compound, space group, functional, remark, energy of mixing from CdTiAlGa and LiTiAlGa in the Pmm2 structure [meV/atom]
LiCdTi2Al2Ga2, Fmm2, r²SCAN+SOC, doubtful: it includes the strain energy of another functional's geometry, 2.721